First-principles data

At the r2SCAN+rVV10 level, a Ga2S3 monolayer (α-In2Se3 prototype) (relaxed from a polar start, fourfold metal below and sixfold above) (remark: not checked against measurements) shows a shortest Ga-S distance (Ga with 4 neighbors) of 2.19 Å, a longest Ga-S distance (Ga with 4 neighbors) of 2.32 Å, a shortest Ga-S distance (Ga with 6 neighbors) of 2.36 Å and a longest Ga-S distance (Ga with 6 neighbors) of 2.59 Å.